[GGA-PBEsol] CaCuIn2 (010) surface (#63), thickness t = 10.6 Å: surface energy σ = 0.71 J m-2
[r²SCAN] Sc3Pt2In (101) surface (#123), thickness t = 6.3 Å: surface energy σ = 1.53 J m-2
[r²SCAN] CaTaNO2 (100) surface (#140), thickness t = 10.9 Å: surface energy σ = 1.29 J m-2
[GGA-PBEsol] SnSi8C (010) surface (#8), thickness t = 5.6 Å: surface energy σ = 1.20 J m-2
[MACE-MPA-0 (machine-learned potential)] TiTaW2 (110) surface (#216), thickness t = 9.0 Å: surface energy σ = 2.47 J m-2
[r²SCAN] WCo3Al2 (P4/mmm), (101) surface, 10.5 Å film (remark: doubtful: the cells may be in different spin or electronic states, so their differences needn't come from the stated change): surface energy σ = 2.84 J m-2
[SevenNet-0 (machine-learned potential)] Nb6MoRu (I4/mmm), (100) surface, 11.3 Å film: surface energy σ = 2.28 J m-2
[vdW-DF2] MnFe7 (100) surface (#139), thickness t = 7.9 Å (remark: doubtful: it includes the strain energy of another functional's geometry): surface energy σ = 2.21 J m-2
[HSE] AuCu5 (10-10) surface (#189), thickness t = 15.6 Å (remark: doubtful: it includes the strain energy of another functional's geometry): surface energy σ = 1.35 J m-2
[HISS] ordered Hf0.4Zr0.6C (100) surface (#12), thickness t = 4.7 Å (remark: doubtful: it includes the strain energy of another functional's geometry): surface energy σ = 4.52 J m-2
[DFT-LDA] IrSnSe (001) surface (#14), thickness t = 8.9 Å (remark: doubtful: it includes the strain energy of another functional's geometry): surface energy σ = 1.31 J m-2
[PET-OMat-S (machine-learned potential)] Pb6STe5 (P-3m1), (10-10) surface, 7.8 Å film: surface energy σ = 0.28 J m-2